With HSE06, we obtain for triclinic Y₄SeS₅ [P1̄] (remark: doubtful: it includes the strain energy of another functional's geometry) an energy relative to the composition-weighted average of Y₂Se₃ and Y₂S₃ in their C2/c forms of -4.579 meV per atom.